Q: What does HSE06 ΔSCF on r²SCAN+rVV10 geometries give for an S atom (bonded to H and C, and to Al of the surface) of intact adsorbed HexSH on amorphous Al<sub>2</sub>O<sub>3</sub> with a surface OH density of 7.2 nm⁻² (coverage 0.45 per nm²) (remark: its lab check passed, but had no case like this; one small patch, and a learned potential made the glass; the surface is metastable, as it has a lower form)?
A: The core-level S 2p3/2 binding energy (from the vacuum level of the adsorbate-free surface, calibrated to one measured line) is 169.28 eV.

Task: estimate the PBEsol ΔSCF on r²SCAN+rVV10 geometries result for an S atom (in OS; bonded to O, and to 2 O of the surface) of reacted SOCl2 (split into OS (on O and Zr), HCl (with H from the slab, on Zr) and Cl (on Zr)) on hydroxylated monoclinic ZrO<sub>2</sub> (-111) facet with 4.5 μ-OH groups per nm² (coverage 0.75 per nm²) (remark: its lab check passed, but had no case like this; other products may be lower).
Answer: core-level S 2p3/2 binding energy (from the vacuum level of the adsorbate-free surface, calibrated to one measured line) 171.91 eV

Task: estimate the HSE06 ΔSCF on r²SCAN+rVV10 geometries result for an S atom (in C2H5S; bonded to C, and to Zn of the surface; accepting 2 H bonds from O) of reacted EtSH (split into C2H5S (on Zn) and H2O (with OH from the slab, with no bond to the surface)) on hydroxylated wurtzite ZnO(10-10), with 3.0 terminal OH, 3.0 bridging OH and 3.0 H2O per nm² (coverage 0.75 per nm²) (remark: its lab check passed, but had no case like this; other products may be lower).
Answer: core-level S 2p3/2 binding energy (from the vacuum level of the adsorbate-free surface, calibrated to one measured line) 166.23 eV

Q: What does PBEsol ΔSCF on r²SCAN+rVV10 geometries give for a surface S atom (bonded to 2 H; accepting an H bond from S, donating an H bond to S; 2.2 Å above the adsorbate-free surface's top heavy atom) beside reacted HBr (split into Br (on Zn) and H (on S)) on zinc-blende ZnS(110) with mixed molecular and dissociated H<sub>2</sub>S, one per top Zn, one third as SH and H (coverage 0.82 per nm²) (remark: its lab check passed, but had no case like this; the surface is metastable, as it has a lower form; other products may be lower)?
A: The core-level S 2p3/2 binding energy (from the vacuum level of the adsorbate-free surface, calibrated to one measured line) is 168.19 eV and the core-level S 2p3/2 binding-energy shift (relative to the substrate's own line) is 1.71 eV.

Q: What does r²SCAN ΔSCF on r²SCAN+rVV10 geometries give for an S atom (in F3S, which has no bond to the surface; bonded to 3 F) of reacted SF6 (split into F3S (with no bond to the surface) and 3 × F (on Ga)) on bare GaAs(110) surface (coverage 0.74 per nm²) (remark: its lab check passed, but had no case like this; other products may be lower; less sure, as electrons probably drifted into a level that the hole pulls down; a charge-transfer final state, so the main line may lie higher; functionals disagree widely)?
A: The core-level S 2p3/2 binding energy (from the vacuum level of the adsorbate-free surface, calibrated to one measured line) is 174.58 eV.

Task: estimate the PBEsol ΔSCF on r²SCAN+rVV10 geometries result for an S atom (bonded to 2 Si and 2 Ti of the surface) of adsorbed atomic S on TiSi<sub>2</sub>(001) (Strukturbericht C54, clean surface) (coverage 0.64 per nm²) (remark: its lab check passed, but had no case like this; the thin slab distorts; the surface is metastable, as it has a lower form).
Answer: core-level S 2p3/2 binding energy (from the Fermi level, calibrated to one measured line) 162.54 eV

Task: estimate the RPBE ΔSCF on r²SCAN+rVV10 geometries result for an S atom (bonded to C and S, and to Cu of the surface; one of 2 alike) of intact adsorbed Me2S2 on clean Cu(111) (coverage 1.14 per nm²) (remark: its lab check passed, but had no case like this; at best metastable, as a reacted form is lower).
Answer: core-level S 2p3/2 binding energy (from the Fermi level, calibrated to one measured line) 163.47 eV